[HSE06+BSE] PbAg2C2O6 (space group P-3): lowest direct exciton binding energy = 0.888 eV, energy of the lowest optically active exciton = 3.514 eV, BSE refractive index at 589 nm = 2.046
[G0W0+BSE] CB4Cl6O (space group R3m), at 1 GPa: lowest direct exciton binding energy = 2.206 eV, energy of the lowest optically active exciton = 5.004 eV, BSE refractive index at 589 nm = 1.760
[HSE06+BSE] cadmium pyroniobate (space group C2/m): lowest direct exciton binding energy = 0.890 eV, energy of the lowest optically active exciton = 4.010 eV, BSE refractive index at 589 nm = 2.054
[HSE06+BSE] LiH2I (space group P21/m), +1.5% biaxial strain in the (001) plane: lowest direct exciton binding energy = 1.160 eV, energy of the lowest optically active exciton = 4.618 eV, BSE refractive index at 589 nm = 2.006